Computed values

- Mg2SeS (P3m1), interstitial Mg: r2SCAN with HSE06 band edges (remark: further charges may be stable) unpaired electrons (charge +2) 0.00, unpaired electrons (charge +1) 1
- Ba2 N2 Zn1 (No. 139), self-trapped hole (STH): r²SCAN (remark: no self-trapped carrier was found) trapping energy 0.00 eV
- Hf3 Ni1 Sb2 Ti3 (0001) surface (No. 189), Ti3Sb2 termination above Hf3Ni: r²SCAN work function 4.08 eV
- BaCuV2O7 (Pnma), (100) surface, ending in O over O and V: r²SCAN filled surface states above valence top 0.36 eV, tensile surface stress averaged over directions 0.1 N/m
- Ag2 S2 Se1 Sn1 (No. 36), point defect Vac_Se: r2SCAN+rVV10 with HSE06 band edges (remark: further charges may be stable) transition level above valence band (0/-1) 0.83 eV, transition level below conduction band (0/-1) 0.21 eV
- antimonselite (antimony selenide), point defect Se_i: HSE transition level above valence band (+4/+3) 0.07 eV, transition level below conduction band (+4/+3) 1.33 eV, transition level above valence band (+3/+2) 0.38 eV, transition level below conduction band (+3/+2) 1.02 eV, transition level above valence band (+2/0) 0.65 eV, transition level below conduction band (+2/0) 0.76 eV
- Ag2 Ba1 S2 (10-11) surface (No. 164), Ag termination above S, from the bulk band edges: HSE electron affinity 2.78 eV
- cadmium telluride (No. 181), point defect In_Cd, in the growth that favours it most: r2SCAN+rVV10 with HSE06 band edges formation energy with Fermi level in mid gap 0.10 eV